Calculated properties

Compound; Space group; Case; Functional; Result
ZrAuCu; I4mm; (100) surface, 8.5 Å film; r²SCAN; "average nearest-neighbor distance 2.716 Å; slab thickness between the outermost nuclei 6.728 Å; shortest interatomic distance 2.658 Å"
orthorhombic ScPtIn2; Cmcm; (001) surface, 7.6 Å slab; r²SCAN; "average nearest-neighbor distance 2.773 Å; slab thickness between the outermost nuclei 6.711 Å; shortest interatomic distance 2.727 Å"
Ta5W4Ru; -; (110) thin film, thickness ~9 Å, Co replacing the outermost Ru atoms; PBEsol; "average nearest-neighbor distance 2.670 Å; thickness d from the bottommost to the topmost atom 6.746 Å; nearest-neighbour separation between a substitutional atom and the host film 2.460 Å"
tetragonal HfAuAg; P4/nmm; (100) surface, 8.6 Å slab; r²SCAN; "average nearest-neighbor distance 2.790 Å; slab thickness between the outermost nuclei 7.025 Å; shortest interatomic distance 2.742 Å"
Sc2NiAs; -; (010) thin film, ≈9-Å-thick layer with the outermost Ni substituted by Pt, indices in the ordered crystal's lattice basis; PBEsol; "average nearest-neighbor distance 2.589 Å; thickness d from the bottommost to the topmost atom 7.753 Å; nearest-neighbour separation between a substitutional atom and the host film 2.606 Å"
tetragonal K2NaCdF6; I4/m; (100) surface, 9.0 Å slab; r²SCAN; "average nearest-neighbor distance 2.220 Å; slab thickness between the outermost nuclei 8.085 Å; shortest interatomic distance 2.047 Å"
monoclinic TiNbSi4; C2/m; (001) surface, 21.5 Å slab; r²SCAN; "average nearest-neighbor distance 2.484 Å; slab thickness between the outermost nuclei 19.99 Å; shortest interatomic distance 2.338 Å"
orthorhombic Mg5In6Ga; Immm; (001) surface, 6.7 Å slab; r²SCAN; "average nearest-neighbor distance 3.113 Å; slab thickness between the outermost nuclei 4.681 Å; shortest interatomic distance 3.061 Å"